SiC (P63mc), recoiling Si atom, 4H polytype, on one of the polytype's inequivalent sites, bonded to 4 C, 192-atom cell at 0 K, kicked about 3° off [000-1], 68° from pointing at a bonded neighbour, on a line that passes 0.2 Å from the C atom 3.1 Å ahead, one trajectory after a recoil of 42.8 eV
functional: r2SCAN molecular dynamics
excess potential energy over the defect-free crystal at t = 3.28 fs: 2.39 eV
excess potential energy over the defect-free crystal at t = 5.27 fs: 4.51 eV
excess potential energy over the defect-free crystal at t = 7.32 fs: 7.05 eV
excess potential energy over the defect-free crystal at t = 10.88 fs: 16.52 eV
excess potential energy over the defect-free crystal at t = 16.62 fs: 21.07 eV
excess potential energy over the defect-free crystal at t = 24.49 fs: 18.51 eV

cubic AlAs (F-43m, no. 216), aluminum recoil atom, primary knock-on atom with 4 bonds to As, initial kinetic energy 17.2 eV, directed along [1 1 0.17], 28° from head-on with a bonded neighbor, aimed 0.5 Å wide of the Al atom 4.0 Å ahead, one 144-atom simulation at 0 K
functional: HSE06 on r2SCAN geometries
remark: not checked against measurements
highest potential energy of any trajectory frame, referenced to the ideal crystal: 13.50 eV